Computed values

Compound; Symmetry; System; Theory; Calculated electronic band gap [eV]; experiment
GeSiO4; Cmmm; on the lattice of SnSiO4; GW (G0W0@PBEsol); 3.07; -
LaBiAl2O6; P-3m1; -; HSE06@PBE; 3.27; -
ZrSiO4; P4/nbm; -; DFT (r2SCAN); 3.83; ZrSiO4 (body-centred tetragonal, I41/amd): band gap = 6.5 eV (approximate)
Zn2SSe; P3m1; +2% uniaxial strain along [11-20], other dimensions held; HSE06@PBE; 2.28; -
BiSeBr; Pnma; -; PBE+D3(BJ); 1.48; optical gap = 1.54 eV (light polarised E perpendicular to c)
MgSn2O3; -; sheet, +2% uniaxial strain along a shortest lattice vector; HSE06@PBE; 3.20; -
Pb2Sn2S2TeSe; Pmm2; +3% biaxial strain in the (001) plane; DFT (r2SCAN); 0.18; -
TaLi7O6; R3; +4.5% uniaxial strain along [0001]; AM05; 4.46; -